DFT results

When the gas-phase reaction WF6(CO) → WF6 + CO is calculated with PBE0-D3(BJ) (remark: this method missed its lab check; a ligand is only loosely held), the bond dissociation energy at 298 K (as an enthalpy) is 1.3 kJ/mol and the ΔS_rxn at 298 K and 1 bar is 82 J/(mol K).